Simulation summary

Calculations on bis(acetylacetonato)dicarbonylruthenium adsorbed on a full inhibitor layer of acetic acid (bound by AcOH + OH* → C2H3O2* + H2O; 3.4 per nm²), less one molecule per cell, on amorphous SiO2 surface with an OH density of 4.1 nm⁻² (1.45 nm² surface unit cell) with transition-state theory on ωB97M-V//r2SCAN+rVV10 (remark: not checked against measurements; one patch of a glass that a learned potential made; the slab has a lower form; with estimated vibrations) yield an Arrhenius desorption activation energy of the intact molecule at 250 °C of 0.95 eV, a log10 of the first-order rate constant for molecular desorption in s⁻¹ at 150 °C of 7.3, a log10 of the first-order rate constant for molecular desorption in s⁻¹ at 250 °C of 9.5 and a log10 of the first-order rate constant for molecular desorption in s⁻¹ at 350 °C of 11.0.